Crystal	Symmetry	Case	Theory	Remark	Result
interstitial H near the pseudomorphic Al0.5Ga0.5N/GaN(0001) interface	-	2.4 Å into the Al0.5Ga0.5N from interface 1, the Ga face, (0001), of GaN against Al0.5Ga0.5N, bonded to 1 N at charge +1, bonded to 1 Al + 2 Ga at charge -1	r2SCAN	one site in one model; one charge is only metastable; the same calculation in HSE06 missed its lab check	ε(+1/0) − E_VBM, GaN 2.85 eV
zinc-blende InP	F-43m	O on P's site next to O on P's site, charge +2, C2v symmetry, local vibrational mode: the 2nd highest of 6, shared by the defect's O and O	r2SCAN	the structure may be metastable in r2SCAN	wave number within the harmonic approximation 393 1/cm; harmonic mode frequency ω (64-site supercell, Brillouin zone sampled at one point) 399 1/cm; ω_harm (¹⁸O substituted for ¹⁶O at both defect O atoms) 374 1/cm
Al(iPr-amd)I adsorbed on Al/Cu-terminated η2-CuAl(001) (axes b < c < a)	-	iPr-amd: N,N'-diisopropylacetamidinate	optB88-vdW//rev-vdW-DF2	the same calculation in rev-vdW-DF2 missed its lab check	ΔE_form, energy zero set by solid Al and CH4, NH3, HI and H2 gases 2.19 eV
HfO2 (polar orthorhombic, No. 29) doped with Sr and W on 3.12% and 3.12% of the cation sites respectively	-	unstressed, one Hf30SrWO64 SQS, uniform polarization inversion, polar → tetragonal → reversed polar	HSE06 on r2SCAN+rVV10 geometries	the tetragonal structure is distorted	calculated energy gap (at the transition state) 4.35 eV
Si DB backed by three O atoms near the Si0.5Ge0.5(001)/SiO2 interface, Si0.5Ge0.5 strained to Si	-	3.6 Å into the amorphous SiO2 from interface 2, total charge 0, reaction: Si-H + H2O → Si-OH + H2	r2SCAN+rVV10	one path at one site in one model; an end point may not be fully relaxed; the products have a lower arrangement; not checked against measurements	product-state energy referenced to the isolated neutral passivated defect and gaseous H2O -0.97 eV
V_O + F near the interface of a-HfO2 on a-SiO2	-	at a depth of 2.0 Å in amorphous HfO2 from interface 1	r2SCAN	one site in one model; not checked against measurements	detachment energy of fluorine as a free atom when the Fermi level lies at the conduction band edge of amorphous HfO2 4.85 eV
Al	Fm-3m, #225	pair formed by an off-center S_Al substitutional defect and an interstitial N atom, 108-site cell, pair separation 4.54 Å, no common host neighbours, N with 4 and S with 3 Al neighbours	RPBE on rescaled r2SCAN geometries	not checked against measurements; may include binding to the vacancy beside S; may not be converged with the k-mesh	E_bind (> 0 attractive, < 0 repulsive) 0.064 eV
gas-phase ligand exchange Ni(acac)2 + Al(CH3)2Cl → Ni(acac)Cl + Al(acac)(CH3)2	-	acac: acetylacetonate	ωB97M-V//ωB97X-D3(BJ)	-	quantum tunnelling correction factor at 100 °C from the Eckart model for the highest transition state 1; quantum tunnelling correction factor at 200 °C from the Eckart model for the highest transition state 1; quantum tunnelling correction factor at 300 °C from the Eckart model for the highest transition state 1; quantum tunnelling correction factor at 400 °C from the Eckart model for the highest transition state 1
amorphous SiO2 with 4.1 × 10¹⁴ F atoms/cm²	-	etch step (*O)SiF3 + HF(g) + NH3(g) → *OH + NH3(g) + SiF4(g) (HF breaking the last Si-O back bond, with NH3 as the proton's relay; once the site has reacted with 2 HF), reaction site: Si, initial bonds to F: 1.56, 1.57 and 1.57 Å, to O: 1.60 Å, bond broken: 1.60 Å, cell area: 1.45 nm²	r2SCAN+rVV10	this method missed its lab check on barriers; a barrierless path may exist; a higher saddle may lie on the way; a proton is already shared or passed in the adsorbed state; one patch of a glass that a learned potential made; one site of one small amorphous model; the saddle covers only a later part of the step; the surface is metastable, as it has a lower form	activation energy E_a with respect to the adsorbed reactant state 0.60 eV; overall energy barrier (largest increase from any state to a subsequent one, including desorption) 1.47 eV
α-In2Se3-type monolayer of In2S2Se (S-In-S-In-Se from the bottom)	-	reference: polar form with bottom tetrahedral metal, AbCaB configuration with both cations octahedral and the middle anion centred, at the polar form's lattice constant	PBEsol	not checked against measurements	total-energy difference E − E(polar) 86.33 meV per 5-atom cell
beta-Si3N4	-	Ir_Si defect, charge -1, spin 1, about Cs symmetry, nucleus: Ir with 5 N at 1.94 to 2.51 Å, part of the defect and with the most spin	HSE06	the ground state is unsure	Voronoi atomic spin population ρ 1.212 electrons; atomic s spin population ρ_s (PAW sphere) 0.057 electrons; p-projected spin magnetization within the atom's PAW sphere 0.034 electrons; d-orbital spin population in the atom's PAW sphere 1.061 electrons
monoclinic HfO2	P21/c	In on Hf's site next to Nb on Hf's site, net spin 0 μB at charge 0 and 1 μB at charge -1	HSE06 + one-dimensional multiphonon theory	such values missed their lab check badly, and real capture can be far faster	σ_n(T = 300 K) for direct multiphonon capture of an electron at a defect of charge 0 5.2e-16 cm²; σ_n(T = 150 K) for direct multiphonon capture of an electron at a defect of charge 0 4.9e-16 cm²; σ_n(T = 450 K) for direct multiphonon capture of an electron at a defect of charge 0 7.1e-16 cm²; electron trapping coefficient at 300 K via direct multiphonon emission, trap charge state 0 prior to capture 4.9e-09 cm³/s; apparent activation energy for thermally activated electron capture, from σ_n(T) near 300 K, capture at charge 0 0.01 eV
amorphous In-Ga-Zn oxide (In:Ga:Zn = 2:1:1)	-	O atom (bonded to 3 In; 3.59 Å from the defect) at an O vacancy holding two H (charge +2; as one H on metal and a hydroxyl; the missing O was bonded to 1 In, 2 Ga and 1 Zn; nearest metals Ga at 1.7 Å, Zn at 2.0 Å, In at 2.2 Å, Ga at 2.9 Å and In at 3.8 Å)	r2SCAN	such values missed their lab check; a learned potential made the glass	C_Q(¹⁷O) 5.54 MHz; η_Q 0.42
(001)Si/Si3N4 structure	-	Si atom (bonded to 1 N at 1.82 Å and 2 Si at 2.36 to 2.45 Å; 3.2 Å from the defect's centre; 1.0 Å into the Si from the interface) at an N vacancy with added H (charge 0; 0.3 Å into the amorphous Si3N4 from the interface) in a stack	HSE06 ΔSCF	atoms' shifts narrowly missed their lab check; one small model of the interface; atoms move off their sites; the frozen core made Si's shifts 12% too large in test molecules	BE(Si 2p) − mean BE(Si 2p inside defect-free Si) 0.91 eV
diffusion of the pair of substitutional As and a vacancy on Si sites along the Σ9 (221)[1-10] symmetric tilt grain boundary in diamond-cubic Si	-	charge 0	r2SCAN	not checked against measurements; the saddle's electronic state is unsure	diffusion barrier along [1-10] 1.43 eV; excess migration barrier over bulk for the easiest direction 0.29 eV; migration barrier in the easiest direction minus the bulk's, plus the segregation energy -0.23 eV
a free-standing (0001) film of 6 cation layers cut from wurtzite (P63mc) ZnO	-	2×2 cell, with 4 × (F⁻ added on the positive face and H⁺ added on the negative face) per 36 Å² cell	r2SCAN+rVV10	not checked against measurements; the relaxation didn't fully converge; without spin, though a triplet is lower in r2SCAN+rVV10	mean bond length in cation plane 1 from the P+ surface 2.097 angstrom; mean bond length in cation plane 2 from the P+ surface 1.964 angstrom; mean bond length in cation plane 3 from the P+ surface 1.970 angstrom; mean bond length in cation plane 4 from the P+ surface 1.971 angstrom; mean bond length in cation plane 5 from the P+ surface 1.972 angstrom; mean bond length in cation plane 6 from the P+ surface 2.014 angstrom
Mg_Ti in TiSi(210) (Si/Ti-terminated, site depth 0.4 Å)	-	axes b < c < a	r2SCAN+rVV10 on rescaled rev-vdW-DF2 geometries	the same calculation in rev-vdW-DF2 missed its lab check on pure metals	E_f(Mg_Ti) with respect to solid Mg and Ti 0.90 eV; segregation energy relative to the equivalent site 5.1 Å below the surface (negative if this site is favored) -1.55 eV
Zn4SeS3	P-43m	Cl on Se's site, an ordered alloy	r2SCAN	-	chlorine Bader net charge at a total defect charge of +1 -0.65 e
gas-phase reaction of the rhodium amidinate complex Rh(Me-amd)(CO)2 with CH3 to form Rh(CH3NC(CH3)NCH2)(CO)2 and CH4	-	Me-amd: N,N'-dimethylacetamidinate	ωB97M-V//ωB97X-D3(BJ)	this method missed its lab check on activation energies	enthalpy of the doublet transition state relative to the separated reactants at 298 K 31.6 kJ mol⁻¹
amorphous indium-zinc oxide (1:2 In:Zn)	-	Zn atom (bonded to 4 O at 1.95 to 2.02 Å), sample 6, generated by quenching, no defect introduced	LAK on r2SCAN geometries	such values missed their lab check; a learned potential made the glass	⁶⁷Zn C_Q -16.0 MHz
non-crystalline InGaZnO4 formed by cooling at 3 kelvin per picosecond	-	O atom (bonded to 1 Ga and 2 Zn at 1.90 to 1.96 Å), sample 6, generated by quenching, no defect introduced	r2SCAN with semicore states	such values missed their lab check; a learned potential made the glass	C_Q(¹⁷O) 4.76 MHz
amorphous InGaZnO_x (In/Ga/Zn molar ratio 2/1/2)	-	O atom (bonded to 2 In and 1 Zn at 1.93 to 2.20 Å), sample 6, generated by quenching, no defect introduced	r2SCAN with semicore states	such values missed their lab check; a learned potential made the glass	C_Q(¹⁷O) 5.64 MHz
the aqueous oxidation of the Si-Si bond of SiHF-Si on an edge of a ten-atom cage cut from silicon and capped with H, as on a (100) face (a cluster model of silicon) by peracetic acid with HF	-	3 further explicit waters, etchant at 1 mol/L, its parts already together, multistep oxidation	PBE0-D3(BJ)/SMD//B3LYP-D4	this method missed its lab check; in ωB97M-V/SMD it lies below a neighboring minimum, so is no barrier from that side	G(TS1) − G(separated reactants) for Si–O bond formation with H transfer at 25 °C 47.5 kJ mol⁻¹
LiF surface with (100) orientation	-	ligand transfer F* + HBr → Br* + HF, which hands Br to a top Li atom (originally bonded to 5 F), 1.18 nm² surface cell	r2SCAN+rVV10	not checked against measurements	adsorption energy of the unreacted molecule (negative = exothermic) -0.32 eV; reaction energy ΔE = E(separated products) − E(separated reactants) 0.33 eV; ΔE_rxn (separated reactants → adsorbed products, before desorption) -0.08 eV; desorption energy of the gaseous reaction product 0.41 eV
clean AlN(10-10)	-	Si atom (in Cl4Si2; bonded to 2 Cl and Si, and to N of the surface; one of 2 alike) of reacted Si2Cl6 (split into Cl4Si2 (on Al and N) and 2 × Cl (on Al)), adsorbate coverage of 1.08 per nm²	r2SCAN ΔSCF on r2SCAN+rVV10 geometries	its lab check passed, but had no case like this; other products may be lower	Si 2p3/2 core ionization energy (relative to the vacuum level of the surface with no adsorbate, calibrated using one experimental peak) 107.53 eV
polar orthorhombic (Pca21) Hf0.5Zr0.5O2 with Sr on 3.12% of the cation sites and compensating vacancies on 1.56% of the O sites	-	(111) film at 0% biaxial strain, one quasi-random Zr16Hf15SrO63 cell, uniform polarization reversal with the polar and spacer layers swapping roles	r2SCAN+rVV10	not checked against measurements	energy barrier for polarization reversal 58.6 meV per formula unit; energy of the switched state relative to the initial state, with the dopant sites unchanged 20.9 meV per formula unit; spontaneous polarization P_s (half the switched charge along c) 49.2 μC cm⁻²; out-of-plane P_s 28.7 μC cm⁻²
RuAl	Pm-3m	interstitial N, CsCl type structure, 108-site supercell	r2SCAN	-	largest eigenvalue of the elastic dipole tensor 15.5 eV
polar Pca2₁ HfO2 containing La on 6.25% of cation sites together with compensating O-site vacancies on 1.56% of O sites	-	-3% biaxially strained (001) film, disorder represented by a single Hf30La2O63 SQS, concerted polarization flip, polar and spacer layers exchanging roles	r2SCAN	not checked against measurements	energy barrier for polarization reversal 87.8 meV per formula unit; energy of the switched state relative to the initial state, with the dopant sites unchanged 46.0 meV per formula unit; spontaneous polarization P_s (half the switched charge along c) 57.4 μC cm⁻²
Nb2N	P-31m, #162	vacancy-mediated La diffusion, at a Nb lattice site with a paired Nb vacancy, rich limits bounded by the pure elements or by spontaneously forming vacancies, no competing compounds included	PBEsol on r2SCAN geometries	the same calculation in r2SCAN missed its lab check; diffusion in real samples may be far faster	activation energy of diffusion with equilibrium vacancies, Nb-rich 6.01 eV; activation energy of diffusion with equilibrium vacancies, N-rich 4.40 eV
inward diffusion of S at the Al-terminated γ-TiAl(110) surface	-	indices of the four-atom cell, 1.5 S atoms/nm², from its most stable site up to 2.15 Å deep to that 2.15 to 5 Å deep	r2SCAN+rVV10 + harmonic transition-state theory on rescaled rev-vdW-DF2 geometries and vibrations	not checked against measurements; the slab may have a lower magnetic state; metastable, as a structure with a displaced host atom lies lower	log₁₀ k (T = 200 °C, k in s⁻¹) -13.4; log₁₀ k (T = 300 °C, k in s⁻¹) -8.8; log₁₀ k (T = 400 °C, k in s⁻¹) -5.5
clean (111)-oriented rhodium surface	-	recoil ejection of Rh from the surface, outermost Rh atom (9 Rh–Rh bonds to the surface) given a recoil energy of 7.48 eV along the outward normal, 0.75 nm² cell, 0 K, single trajectory	r2SCAN molecular dynamics	-	mag. moment on the Rh (atomic spheres, 145.73 fs) 2.08 μB; mag. moment on the Rh (atomic spheres, 187.73 fs) 2.18 μB; mag. moment on the Rh (atomic spheres, 241.73 fs) 2.23 μB
LiIr3	Imm2, #44	-	RPBE	not checked against measurements	aa component of the squared intraband plasma frequency, (ħω_p,aa)² 53.5 eV²; square of the intraband plasma energy along the b axis 20.2 eV²; ħ²ω_p² (Drude, E ∥ c) 28.8 eV²